DFT results

C-type (bixbyite) In2O3(111) without adsorbates, surface In atom (bonded to 5 O, and to F of the adsorbate; 1.2 Å below the adsorbate-free surface's top heavy atom; one of 4 alike) beside reacted MoF6 (split into F5MoO (with O from the slab, on In) and F (on In)), coverage 0.56 per nm²
functional: PBEsol ΔSCF on r2SCAN+rVV10 geometries
remark: its lab check passed, but had no case like this; its calibration, in a metal, may not carry over; other products may be lower
In 3d5/2 BE (vs. E_vac of the adsorbate-free surface, one-point calibration to experiment): 449.49 eV